Task: estimate the DFT-r2SCAN result for HgAt2O6 [P21].
Answer: energy above hull (E_hull) 0.0 meV per atom, D_calc 8.65 g cm⁻³ and energy of formation including the spin-orbit interaction -0.254 eV atom⁻¹

Q: What does DFT-r2SCAN give for Fe3NiAl4 [P4/mmm, tetragonal]?
A: The bulk modulus is 143 GPa.

Task: estimate the DFT-r2SCAN result for CaLaAg2 [Fm-3m, cubic] (remark: metallic, and in good metals electrons carry most of the heat).
Answer: κ_e (Wiedemann–Franz, 300 K) 28 W m⁻¹ K⁻¹, bulk-to-shear modulus ratio 2.52, longitudinal speed of sound 3.51 km s⁻¹, transverse speed of sound 1.79 km s⁻¹, average sound speed v_avg 2.00 km s⁻¹, Debye temperature θ_D 201 K and κ_L,min 0.45 W m⁻¹ K⁻¹

Q: What does r2SCAN+U+rVV10 give for chromium(III) oxychloride [Pmmn, orthorhombic]?
A: The formation enthalpy is -1.94 eV atom⁻¹.
As measured, CrOCl (Pmmn) has a formation enthalpy of -139 kcal/mol.

Q: What does r2SCAN+U shifted to the HSE06 gap give for NaCo(SO4)F·2H2O [P2_1/m, monoclinic]?
A: The RI (long-wavelength limit) is 1.55, the electronic part of the relative permittivity (ε_el) is 2.41, the refractive index n (λ = 589 nm) is 1.56, the long-wavelength refractive-index anisotropy is 0.016, the Δn(589 nm) is 0.017 and the Abbe coefficient is 74.

Task: estimate the DFT-r2SCAN result for Cu6TaO8 [I422, tetragonal].
Answer: formation enthalpy -1.16 eV atom⁻¹

Task: estimate the DFT-r2SCAN result for Li3Ce2MnS6 [C2/m, monoclinic].
Answer: formation enthalpy -1.75 eV atom⁻¹

Q: What does DFT-r2SCAN give for beryllium phosphate [C2/c, monoclinic]?
A: The C11 is 207 GPa, the C12 is 80.3 GPa, the C13 is 53.8 GPa, the C22 is 234 GPa, the C23 is 84.1 GPa and the C33 is 160 GPa.